Computed values

r2SCAN+U run on tetragonal PbCu2O4 (I41/a) finished: density = 8.67 g/cm³, energy above competing phases = 10 meV/atom
r2SCAN+U run on thortveitite-type Mn2P2O7 (C2/m) finished: density = 3.72 g/cm³, energy above competing phases = -30 meV/atom; vs experimental value: density 3.707 g/cm³
DFT-r2SCAN run on tetragonal TaNi12Ge3 (P4/mmm) finished: density = 10.15 g/cm³, energy above competing phases = 0 meV/atom, cohesive energy = 4.98 eV/atom, states at Fermi level = 0.22 per eV per atom
DFT-r2SCAN run on Ti5Ta3N8 (Im-3m) finished: density = 9.32 g/cm³, energy above competing phases = 110 meV/atom, cohesive energy = 6.96 eV/atom, states at Fermi level = 0.39 per eV per atom